{"compound": "Al3P2As", "space_group": "Imm2", "system": "under uniaxial strain of -0.75% in the [001] direction", "method": "HSE06@PBE", "calculated minimum direct band gap [eV]": 2.276}
{"compound": "Ti2WRu3", "space_group": "Cmmm", "system": "-1% uniaxial strain along [100]", "method": "PET-MAD-S 1.6 (machine-learned potential)", "elastic strain energy [meV per atom]": 0.924, "uniaxial stress σ (positive in tension) [GPa]": -1.985}
{"compound": "CoCuAl", "space_group": "P3m1", "method": "DFT-PBEsol", "bulk modulus K [GPa]": 151}
{"compound": "RuSi", "space_group": "F-43m", "method": "AM05", "formation energy per atom [eV per atom]": 0.39, "experiment": "RuSi (phase not stated): formation enthalpy = -15.9 kcal/mol, or -0.345 eV/atom (298 K)"}